[DFT (r2SCAN)] Al replacing Ga near the interface between pseudomorphic Al0.25Ga0.75N and the GaN(0001) substrate, d = 1.0 Å from interface 1 into GaN, (0001) Ga-face of GaN abutting Al0.25Ga0.75N, NN: 4 N (remark: one site in one model; shallow levels aren't counted): stable charge across the gap of GaN = 0.00 e
[hybrid DFT (HSE06)] Mg_Ga substitutional defect near the SiO2/GaN interface, polar-face model, depth 3.5 Å in the GaN, Ga-polar (0001) face against SiO2, interface 1 (remark: one site in one model; shallow levels aren't counted): stable charge across the gap of GaN = -1 e
[DFT (r2SCAN)] Si on Ga's site near the interface of Al2O3 on GaN(0001), 0.9 Å into the GaN from interface 1, the Ga face, (0001), of GaN against Al2O3 (remark: one site in one model; shallow levels aren't counted): stable charge across the gap of GaN = 1 e